DFT results

Crystal, Symmetry, Case, Method, Result
Ti5Rh4Pt intermetallic, No. 123, "(1 0 1) surface, 11.4-Å-thick slab", hybrid DFT (HSE06), computed band gap 0.00 eV
Fe2Pt2PdNi2 intermetallic, No. 12, "(1 0 0) surface, 8.1-Å-thick slab", rMS-RPBEl, net magnetization 1.31 μ_B/atom
SrYCr2O8 (strontium yttrium chromium oxide), No. 119, "neutral vacant Cr site (site 1 of 2), simulation box of 36 atoms", DFT (PBEsol), mean radial shift ⟨Δr⟩ of the defect's first neighbours (negative if inward) 0.205 Å; largest host-atom relaxation distance 1.101 Å
In2Sn intermetallic, No. 12, "(0 0 1) surface, 6.5-Å-thick slab", DFT (r2SCAN), work function φ 4.23 eV